First-principles data

We ran PBE+U on Al2SrEuO5 (#123) and found that its E_form is -3.26 eV/atom.

When Al3Ga3NP5 (#25) is calculated with PET-OMAD-S (machine-learned potential), the atomic volume is 18.6 A^3/atom.